Simulation summary

Task: estimate the PET-MAD-S 1.6 (machine-learned potential) result for Sc3Al2N5 (space group C2/m).
Answer: Voigt–Reuss–Hill shear modulus 169.4 GPa, VRH-averaged elastic modulus E 401.3 GPa, Hill-averaged Poisson ratio 0.184, aggregate compressional wave velocity V_P 10.15 km s⁻¹, speed of sound (shear waves, polycrystal) 6.315 km s⁻¹ and θ_D^el 958.0 K

Q: What does rev-vdW-DF2 give for rhombohedral AlSiTe (space group R-3m)?
A: The stiffness matrix element C13 is 10.86 GPa, the stiffness matrix element C33 is 42.04 GPa, the stiffness matrix element C44 is 13.02 GPa and the Hill-averaged Poisson ratio is 0.227.